First-principles data

Compound, System, Theory, Remark, NQCC C_Q for ¹⁷O [MHz]
InGaZnO4 in the amorphous state, "O atom (bonded to 2 In and 1 Ga; 2.79 Å from the defect) at an O vacancy (charge 0; the missing O was bonded to 2 Ga and 1 Zn; nearest metals Ga at 1.4 Å, Ga at 1.5 Å, Zn at 2.8 Å, In at 2.9 Å and In at 3.4 Å)", LAK on r2SCAN geometries, such values missed their lab check; a learned potential made the glass; includes a lasting rearrangement of the glass, 4.52